Within MACE-MPA-0+D3(BJ) (machine-learned potential), rhombohedral CdAlBiS (R3m) is found to have a lowest ω_opt(Γ) (< 0 if imaginary) of 45.07 1/cm.
Within HSE06, rhombohedral Al2CO (R-3m) is found to have a lowest ω_opt(Γ) (< 0 if imaginary) of 154.2 1/cm.
Cu2TeBr6 (R-3) (+2.4% uniaxial strain along [1-100], other dimensions held) was studied in HSE06+D3, where its lowest ω_opt(Γ) (< 0 if imaginary) equals 38.58 1/cm.
monoclinic Sr2Mg2Ag2Si3Ge (C2) was studied in PET-MAD-S 1.6 (machine-learned potential), where its lowest ω_opt(Γ) (< 0 if imaginary) equals 80.82 1/cm.